Calculated properties

Mg<sub>14</sub>NiCrO<sub>16</sub> in Pmmm by r2SCAN => smallest spin wave velocity 0.22 km s⁻¹
Bi<sub>2</sub>AsS<sub>2</sub> in C2/m, point defect Vac<sub>As</sub> by HSE06 => (+/0) thermodynamic transition level above the valence band edge 0.49 eV, (+/0) thermodynamic transition level below the conduction band edge 0.19 eV, (0/−) thermodynamic transition level above the valence band edge 0.49 eV, (0/−) thermodynamic transition level below the conduction band edge 0.19 eV
GaAs(001) with an Yb<sub>3</sub>Ge<sub>5</sub> overlayer by r2SCAN => interfacial energy γ -0.02 J/m^2
SnS<sub>2</sub> in R-3m, p-type conduction by HSE06 with spin–orbit coupling => S (900 K, doping 1e+18 cm⁻³) 845 μV K⁻¹, S (900 K, doping 1e+19 cm⁻³) 646 μV K⁻¹, S (900 K, doping 1e+20 cm⁻³) 448 μV K⁻¹, S (900 K, doping 1e+21 cm⁻³) 253 μV K⁻¹
Ru(0001) on AlPO4(10−12) (berlinite structure) by r²SCAN+rVV10 with HSE06 band edges => Schottky barrier to the conduction band 2.99 eV
MnCu<sub>6</sub>Al in P-6m2 by r²SCAN with spin–orbit coupling => μ<sub>orb</sub> of Mn (spins ∥ b) 0.011 μB, m<sub>orb</sub>(Mn) for M ∥ c 0.011 μB
KVO2(SO4) in P212121, at 300 K by r2SCAN => 100 × τ<sub>4ph</sub>⁻¹/τ<sub>total</sub>⁻¹ for heat-carrying modes 9, off-diagonal contribution to lattice thermal conductivity in percent 30
YP<sub>5</sub> in P2<sub>1</sub>/m by HSE06 with spin–orbit coupling => intrinsic charge-carrier density (n<sub>i</sub>, 300 K) 1.8e+13 cm^-3
AuZn<sub>2</sub>Sn<sub>4</sub> in R-3m, 197Au Mössbauer effect by r2SCAN => quadrupolar splitting for Au 0.04 mm/s, principal EFG component V<sub>zz</sub> at the Au site 0.41 ×10²¹ V/m², Au-site field-gradient asymmetry parameter 0.00
LaTa<sub>3</sub>O<sub>9</sub> in C2/m, point defect W<sub>Ta</sub>, site 4i at 0.25 0 0.73, in the growth that favours it most by r²SCAN with HSE06 band edges (remark: further charges may be stable) => formation energy for E<sub>F</sub> in the middle of the band gap -1.06 eV
SrBi<sub>2</sub>O<sub>4</sub> in I4<sub>1</sub> by r2SCAN => rms atomic displacement of strontium per Cartesian direction at 298 K 0.114 Å, rms atomic displacement of bismuth per Cartesian direction at 298 K 0.105 Å, rms atomic displacement of oxygen per Cartesian direction at 298 K 0.133 Å
half-Heusler ScAuSn in F-43m, Cr on Sc's site by HSE06 => (0/−) thermodynamic transition level above the valence band edge 0.02 eV, (0/−) thermodynamic transition level below the conduction band edge 0.29 eV, (−/2−) thermodynamic transition level above the valence band edge 0.26 eV, (−/2−) thermodynamic transition level below the conduction band edge 0.04 eV
Ho3Ga5O12 in Ia-3d, at 600 K by r2SCAN => frequency at which the normalised accumulated lattice thermal conductivity for 100 nm crystallites reaches 50% 49 cm^-1, frequency at which the normalised accumulated lattice thermal conductivity for 100 nm crystallites reaches 90% 162 cm^-1
Rb<sub>2</sub>KPdO<sub>2</sub> in Pnnm by r²SCAN+rVV10 => mean Rb Bader volume 26.7 Å^3, mean K Bader volume 21.2 Å^3, mean Pd Bader volume 31.3 Å^3, mean O Bader volume 16.9 Å^3
alpha-quartz GeO<sub>2</sub>, (F<sub>O</sub>–P<sub>Ge</sub>) defect complex by HSE06 (remark: F_O–P_Ge(0) has rearranged away from the named sites) => E<sub>bind</sub> for F<sub>O</sub><sup>-</sup> + P<sub>Ge</sub><sup>+</sup> ⇌ (F<sub>O</sub>–P<sub>Ge</sub>)<sup>0</sup> (> 0 is attractive) 0.52 eV
K<sub>3</sub>Mo<sub>2</sub>Br<sub>9</sub> in P6<sub>3</sub>/m by r²SCAN with spin–orbit coupling => μ<sub>orb</sub> of Mo (spins ∥ [1 0.36 0]) -0.012 μB, μ<sub>orb</sub> of Mo (spins ∥ [0.18 1 0]) -0.012 μB
MnCoRh<sub>4</sub>Ga<sub>2</sub> in P4/mmm by r2SCAN => mean Mn Bader volume 9.9 Å^3, mean Co Bader volume 10.2 Å^3, mean Rh Bader volume 16.3 Å^3, mean Ga Bader volume 11.1 Å^3
Ba8IrPt2 in C2/m, 193Ir Mössbauer spectrum by r2SCAN => quadrupolar splitting for Ir -0.75 mm/s, principal EFG component V<sub>zz</sub> at the Ir site -4.55 ×10²¹ V/m², Ir-site field-gradient asymmetry parameter 0.65
BaCaMgSbP in Cmc2<sub>1</sub>, point defect Vac<sub>P</sub> by DD-RSH-CAM => (2+/+) thermodynamic transition level above the valence band edge 0.26 eV, (2+/+) thermodynamic transition level below the conduction band edge 1.17 eV, (+/0) thermodynamic transition level above the valence band edge 1.19 eV, (+/0) thermodynamic transition level below the conduction band edge 0.23 eV
a-Al<sub>0.6</sub>Sc<sub>0.4</sub>O<sub>1.5</sub> on an InGaAs<sub>2</sub> substrate by r2SCAN (remark: a learned potential made the glass; this method failed its lab check) => density of the dielectric 3.272 g/cm^3, ε<sub>inf</sub> (insulator) 3.285
SrAuAl in P4/nmm, 197Au Mössbauer effect by r2SCAN => quadrupolar splitting for Au 0.27 mm/s, principal EFG component V<sub>zz</sub> at the Au site 2.51 ×10²¹ V/m², Au-site field-gradient asymmetry parameter 0.00
BaSrZnS<sub>3</sub> in Pnma by r²SCAN+rVV10 and r²SCAN => polaronic hole mass 2.3 mₑ
HfOS in P2<sub>1</sub>3, point defect F<sub>O</sub>, in the growth that favours it most by r²SCAN with HSE06 band edges (remark: further charges may be stable) => formation energy for E<sub>F</sub> in the middle of the band gap -0.03 eV
SiTe<sub>2</sub> in I-42d by r²SCAN+rVV10 => Si c-axis RMS displacement at 298 K 0.111 Å, √⟨u_⊥c²⟩ of Si at 298 K 0.115 Å, Te c-axis RMS displacement at 298 K 0.137 Å, √⟨u_⊥c²⟩ of Te at 298 K 0.122 Å
Mo<sub>2</sub>N in Pbcn by r2SCAN => width of the hyperbolic frequency range 0.00 eV
BaNdGaO<sub>4</sub> in P2<sub>1</sub>2<sub>1</sub>2<sub>1</sub>, point defect Mg<sub>Ga</sub>, in the growth that favours it most by r²SCAN with HSE06 band edges => E<sub>f</sub>(q = 0, E<sub>F</sub> = E<sub>VBM</sub>) 1.43 eV
CuRhF6 in R-3, at 600 K by r2SCAN => frequency at which the normalised accumulated lattice thermal conductivity for 100 nm crystallites reaches 50% 83 cm^-1, frequency at which the normalised accumulated lattice thermal conductivity for 100 nm crystallites reaches 90% 191 cm^-1
ordered Sn<sub>0.5</sub>Ge<sub>0.5</sub>Te in Pnma, p-type conduction by r²SCAN with spin–orbit coupling (remark: The undoped crystal's own electrons and holes change the coefficient by 10 μV/K or more up to 10¹⁸ per cm³ at 300 K, up to 10¹⁹ at 600 K and up to 10²⁰ at 900 K, and the second set's often at heavier doping and lower temperature too. Those values, of which some even have their sign reversed, hang on the gap, and on giving electrons and holes the same relaxation time. r2SCAN usually makes a gap too narrow. HSE06 gives these bands a gap of 0.47 eV) => S (600 K, doping 1e+18 cm⁻³) -77 μV K⁻¹, S (600 K, doping 1e+19 cm⁻³) 126 μV K⁻¹, S (600 K, doping 1e+20 cm⁻³) 204 μV K⁻¹, S (600 K, doping 1e+21 cm⁻³) 65 μV K⁻¹
LiGdS<sub>2</sub> in R-3m by r²SCAN with spin–orbit coupling => magnetic anisotropy energy density 0.012 MJ/m³, magnetic anisotropy energy (MAE) 0.0061 meV per magnetic atom
tetragonal NbO<sub>2</sub>(100)/cubic PbSe(110) junction by r²SCAN+rVV10 => interfacial dipole energy -0.03 eV
CaScIrO<sub>6</sub> in P-31c by r2SCAN => principal EFG component V<sub>zz</sub> at the Ir site 8.83 ×10²¹ V/m², Ir-site field-gradient asymmetry parameter 0.00, abs(C<sub>Q</sub>) for Ir 174 MHz, highest Ir NQR frequency 87.1 MHz
cubic Cu<sub>3</sub>TaSe<sub>4</sub>(100)/tetragonal Pb<sub>2</sub>ZrTiO<sub>6</sub>(110) [perovskite (100)] junction by r²SCAN+rVV10 => work per unit area to separate the interface into two free surfaces 0.68 J/m^2, interfacial dipole energy 0.26 eV